Computed values

amino-functionalized HfO2(001) (monoclinic phase, μ-NH2 coverage 3.8/nm², μ-OH coverage 3.8/nm²), reaction [C4H9S]* + HfCl4 → Cl* + [C4H9S]HfCl3 at a full inhibitor layer of butanethiol (bound by BuSH + NH2* → C4H9S* + NH3; 3.8 per nm²), less one molecule per cell,, 1.06 nm² cell, gas at 10 Pa | transition-state theory on rev-vdW-DF2//r2SCAN+rVV10 (remark: not checked against measurements; in the adsorbed product the ligand only bridges to the surface; no saddle was found; the product can fall back, so it assumes a further step that takes 1 s; the products lie above the transition state; the slab has a lower form; with estimated vibrations) | log₁₀ of the net reaction rate per surface site (s⁻¹) at 150 °C, side reactions ignored: -7.6 | log₁₀ of the net reaction rate per surface site (s⁻¹) at 250 °C, side reactions ignored: -2.3 | log₁₀ of the net reaction rate per surface site (s⁻¹) at 350 °C, side reactions ignored: 1.1